Simulation summary

When MoSeTe [R3m] is calculated with LDA, the me* is 0.48 m₀. When ordered W₀.₂₅Mo₀.₇₅Te₂ [#44] (-1% uniaxial strain along [100]) is calculated with rev-vdW-DF2 (remark: doubtful), the me* is 0.47 m₀. We ran LDA on Mo2SeTe3 [P3m1] and found that its me* is 0.52 m₀. When Mg₃H₄O₅ [#164] (+2% uniaxial strain along [1-100], other dimensions held) is calculated with PBEsol+D3, the me* is 0.42 m₀.